First-principles data

Cl₆InTiTl₂ [R-3] was studied in DFT-r2SCAN, where its maximum local spin moment equals 0.872 μB.
Within DFT-HSE06, the (11-20) surface of Pb3Sn2Se2Te3 [R3m] (4.4 Å film) is found to have a surface energy per unit area of 0.2 J m⁻².
The point defect As_{Se} (next to 1 Nb and 2 Zr) in a sheet of NbSe₆Zr₂ (1 in 18) was studied in DFT-r2SCAN (remark: doubtful), where its D(E) averaged from about 0.4 eV below to about 0.4 eV above EF equals 0.341 states/eV per atom.
the (010) AgCd₂GaSe₄ surface [Cm] (8.4 Å film) was studied in PBEsol+D3(BJ) (remark: doubtful: it includes the strain energy of another functional's geometry), where its surface energy per unit area equals 0.5 J m⁻².
Within DFT-PBEsol, the point defect Pb_{In} (16-fold site) in Al₇In₆ [R-3m] (1 in 24) is found to have a ΔE_sub of 0.1 eV.
Within DFT-r2SCAN, the neutral point defect B_{C} in BCCoLa [P4/nmm] (32-atom cell, from the pure elements) is found to have a ΔEf of -0.1 eV.
Within SevenNet-0 (machine-learned potential), MgPb₂Pd₄Y [C2/m] is found to have an average volume per atom of 20 Å3/atom.
potassium hexafluoroiridate(V) (KIrF₆) [R-3m] was studied in SevenNet-0 (machine-learned potential), where its wavenumber of the lowest-lying optical phonon at the Brillouin zone centre (negative if imaginary) equals -41.86 cm⁻¹.
Within vdW-DF3-opt2, the (10-10) surface of Y3PdIn2Al3 [P-62m] (6.2 Å film) is found to have a work function of 3.6 eV.
Within DFT-r2SCAN, the neutral point defect V_{N} (next to 3 Ca and 3 Nb) in Ca₄HfN₈Nb₃ [R-3m] (32-atom cell) is found to have a D(E) averaged from about 0.4 eV below to about 0.4 eV above EF of 0.310 states/eV per atom.
Within DFT-PBEsol, the (110) surface of W3Cr [Fm-3m] (6.5 Å film) is found to have a surface energy per unit area of 3.6 J m⁻².
the (110) CoNi₅ surface [P4/mmm] (6.9 Å film) was studied in DFT-r2SCAN (remark: doubtful: it includes the strain energy of another functional's geometry), where its surface energy per unit area equals 2.6 J m⁻².
The neutral point defect Ir_{Ga} (11-fold site) in CoGa₄Ir₂ [R-3m] (28-atom cell, from the pure elements) was studied in DFT-HSE06 (remark: doubtful: it includes the strain energy of another functional's geometry), where its ΔEf equals 1.4 eV.
Within DFT-HSE06, the point defect Zn_{Al} (next to 1 As and 3 P) in Al₃AsGa₃P₅ [P2] (1 in 6) is found to have a calculated highest occupied to lowest unoccupied eigenvalue gap of 0.000 eV.
The (100) surface of Ni3B [Cmcm] (6.8 Å film) was studied in DFT (LDA), where its work function equals 5.0 eV.
The neutral point defect V_{W} (site 3 of 3) in MoW₃ [C2/m] (32-atom cell) was studied in HSE03, where its D(E) averaged from about 0.4 eV below to about 0.4 eV above EF equals 0.417 states/eV per atom.